Computed values

Task: estimate the r²SCAN result for F interstitial in amorphous InGaZnO₄ (site of a threefold-coordinated fluoride anion at charge -1, F bound to Zn at 2.03 and 2.06 Å and In at 2.23 Å, EF at the bottom of the conduction band, ½F₂ reference) (remark: a learned potential made the glass; not checked against measurements; one site in one model).
Answer: formation energy (charge -1) -3.44 eV

Q: What does DD-r2SCAN give for F on O's site next to interstitial H in monoclinic HfO2 (P21/c) (on the O site with 3 Hf neighbours at a mean 2.08 Å, net spin 0 μB at charge +2 and 1 μB at charge +1) (remark: one charge is never the lowest (negative U); the pair isn't bound at some charges; such values missed their lab check)?
A: The relaxation energy (charge +2, from the geometry of charge +1) is 1.12 eV, the Huang Rhys factor (charge +2, from the geometry of charge +1) is 28, the effective phonon energy (charge +2, along the +2/+1 configuration coordinate) is 33 meV and the effective phonon energy (charge +1, along the +2/+1 configuration coordinate) is 31 meV.

Task: estimate the HSE06-D3(BJ)//r2SCAN+rVV10 result for the reaction Mo(cht)(CO)3 → Mo(cht)(CO)2* + CO (Mo(cht)(CO)3 = tricarbonyl(cycloheptatriene)molybdenum) at a full inhibitor layer of (dimethylamino)trimethylsilane (bound by SiMe3(NMe2) + H* → SiC3H9* + C2H7N; 2.8 per nm²) on amorphous SiO₂ with 4.1 OH/nm² (1.45 nm² periodic slab model) (remark: not checked against measurements; one patch of a glass that a learned potential made; the slab has a lower form).
Answer: reaction energy (from the separated reactants to the separated products) 1.66 eV

Task: estimate the rev-vdW-DF2 result for the reaction cyclo[CCHCH(O)CHCHCH]* + O* → cyclo[CCCH(O)CHCHCH]* + OH* on Ru(10-15).
Answer: C-H distance in the transition state (breaking bond) 1.50 Å, H-O distance in the transition state (forming bond) 1.38 Å, magnitude of the transition state's imaginary frequency (rigid slab) 1640 cm-1, net Bader charge on the adsorbate in the transition state -1.91 e and zero-point correction to the forward barrier -0.16 eV

Q: What does transition-state theory on optB88-vdW//r2SCAN+rVV10 give for the reaction MoO2Cl2 → MoOCl2* + O* at a full inhibitor layer of butanal (bound by butanal → C4H7O* + ½ H2; 5.9 per nm²) on bare Mo(110) surface (1.54 nm² surface unit cell, gas-phase pressure of 10 Pa) (remark: not checked against measurements; from a constrained structure, not a true saddle; the adsorbed precursor is ionized, so this holds only at about one per cell; the rate leaves out the wait in a deeper state, so may be far too fast; the top may be a constrained point on the way into the layer; with estimated vibrations)?
A: The log10 of the rate constant of the reaction from the adsorbed state in s⁻¹ (400 °C) is 1.7.